| compound | case | functional | remark | result |
|---|---|---|---|---|
| bare α-Al2O3(0001) | ordered monolayer of the sulfonic acid C10H5F17O3S (R-SO3H → RSO3* + H*, R = 1H,1H,2H,2H-perfluorodecyl, H* on a surface anion), 2.56 molecules per nm², 1 per cell | BEEF-vdW on rev-vdW-DF2 geometries | not checked against measurements | average reaction energy per adsorbate (uncoated surface and gas as reference, negative = favourable) -3.33 eV |
| bare Cu(111) surface | ordered monolayer of the carboxylic acid C13H23F3O2 (R-COOH → RCOO* + ½ H2, R = 12,12,12-trifluorododecyl), molecular coverage 4.55 nm⁻², 1 per periodic cell | BEEF-vdW on rev-vdW-DF2 geometries | not checked against measurements | average reaction energy per adsorbate (uncoated surface and gas as reference, negative = favourable) -1.12 eV; substrate work function before coating 4.98 eV |
| bare m-HfO2(001) surface | ordered monolayer of the carboxylic acid C11H5F17O2 (R-COOH → RCOO* + H*, R = 1H,1H,2H,2H-perfluorodecyl, H* on a surface anion), molecular coverage 2.53 nm⁻², 2 per periodic cell | optB88-vdW on rev-vdW-DF2 geometries | not checked against measurements; includes a rearrangement of the surface | average reaction energy per adsorbate (uncoated surface and gas as reference, negative = favourable) -3.80 eV |
| TiO2 (anatase, (101) surface, no adsorbates) | ordered monolayer of the alcohol C12H26O (R-OH → RO* + H*, R = dodecyl, H* on a surface anion), molecular coverage 2.58 nm⁻², 1 per periodic cell | optB88-vdW on rev-vdW-DF2 geometries | not checked against measurements; protons moved, so the layer isn't quite the equation's product | average reaction energy per adsorbate (uncoated surface and gas as reference, negative = favourable) -2.36 eV |
| bare Ta(110) surface | ordered monolayer of the thiol C2H6S (R-SH → RS* + ½ H2, R = ethyl), molecular coverage 4.35 nm⁻², 1 per periodic cell | r²SCAN+rVV10 on rev-vdW-DF2 geometries | not checked against measurements | average reaction energy per adsorbate (uncoated surface and gas as reference, negative = favourable) -3.16 eV; substrate work function before coating 5.01 eV |
| bare m-WO3(001) surface | ordered monolayer of the phosphonic acid C12H27O3P (R-PO(OH)2 → RPO3H* + H*, R = dodecyl, H* on a surface anion), molecular coverage 1.84 nm⁻², 1 per periodic cell | optB88-vdW on rev-vdW-DF2 geometries | not checked against measurements; protons moved, so the layer isn't quite the equation's product | average reaction energy per adsorbate (uncoated surface and gas as reference, negative = favourable) -3.33 eV |
| β-Si3N4(0001) surface bearing 6.0 OH and 6.0 NH per square nanometer | ordered monolayer of the silanetriol C11H26O4Si (O-H* + R-Si(OH)3 → O-Si(OH)2R* + H2O, R = 11-hydroxyundecyl), molecular coverage 2 nm⁻², 1 per periodic cell | rev-vdW-DF2 | not checked against measurements; the silanes aren't cross-linked | average reaction energy per adsorbate (uncoated surface and gas as reference, negative = favourable) -1.53 eV; areal reaction energy ΔE/A (uncoated surface and gas as reference, ΔE < 0 favorable) -3.1 eV/nm² |
| bare Co(0001) | ordered monolayer of the alcohol C8H18O (R-OH → RO* + ½ H2, R = octyl), 4.76 molecules per nm², 1 per cell | rev-vdW-DF2 | not checked against measurements | average reaction energy per adsorbate (uncoated surface and gas as reference, negative = favourable) -1.35 eV; areal reaction energy ΔE/A (uncoated surface and gas as reference, ΔE < 0 favorable) -6.4 eV/nm²; substrate work function before coating 5.23 eV |
| bare rutile SnO2(110) | ordered monolayer of the thiol C18H38S (R-SH → RS* + H*, R = octadecyl, H* on a surface anion), 2.33 molecules per nm², 1 per cell | optB88-vdW on rev-vdW-DF2 geometries | not checked against measurements; sensitive to the slab's thickness | average reaction energy per adsorbate (uncoated surface and gas as reference, negative = favourable) -4.05 eV |
| bare Mo(110) surface | ordered monolayer of the alkyne C8H6 (R-C≡CH → RCC* + ½ H2, R = phenyl), molecular coverage 4.77 nm⁻², 2 per periodic cell | optB88-vdW on rev-vdW-DF2 geometries | not checked against measurements | average reaction energy per adsorbate (uncoated surface and gas as reference, negative = favourable) -3.60 eV |
| bare Ru(0001) surface | ordered monolayer of the phosphonic acid C12H11O3P (R-PO(OH)2 → RPO3H* + ½ H2, R = biphenyl-4-yl), molecular coverage 3.97 nm⁻², 2 per periodic cell | r²SCAN+rVV10 on rev-vdW-DF2 geometries | not checked against measurements | average reaction energy per adsorbate (uncoated surface and gas as reference, negative = favourable) -3.00 eV; substrate work function before coating 5.17 eV |
| unmodified Cu2O (111) surface | ordered monolayer of the thiol C11H22S (R-SH → RS* + H*, R = undec-10-enyl, H* on a surface anion), molecular coverage 4.84 nm⁻², 3 per periodic cell | optB88-vdW on rev-vdW-DF2 geometries | not checked against measurements; a non-stoichiometric surface may be more stable; the molecules pull a cation off the surface, and may etch it | average reaction energy per adsorbate (uncoated surface and gas as reference, negative = favourable) -2.81 eV |